First-principles data

## AlN (aluminum nitride), Li_Al, charge -1, spin 1/2, about C3v symmetry, nucleus: Al with 4 N at 1.87 to 1.91 Å, 1.89 Å from the atom with the most spin, mean of 3 alike
r2SCAN on HSE06 geometries results
remark: the isotropic part lacks core polarization
isotropic hyperfine parameter a for ²⁷Al: -25.5 MHz
²⁷Al anisotropic hyperfine constant b (A∥ = a + 2b): 0.74 MHz